DFT results

crystal & symmetry & case & theory & remark & result \\
\hline
Sc$_{6}$GeTe$_{2}$S$_{3}$ & #5 & - & DFT-HSE06 & - & calculated band gap 0.00 eV \\
Cs2CdAsH & P21/m & (100) surface, 21.7 Å film & optB88-vdW & doubtful: it includes the strain energy of another functional's geometry & surface energy 0.24 J/m² \\
Mo$_{3}$W$_{2}$Ta$_{3}$ & #71 & (100) face, 8.0 Å thick film & DFT-r2SCAN & - & work function 4.05 eV \\
AgYSeTe & #35 & neutral Y interstitial (Y$_{\mathrm{i}}$), 32-atom host supercell, chemical potentials taken from the elemental phases & optB88-vdW & doubtful: it includes the strain energy of another functional's geometry & formation energy -0.17 eV \\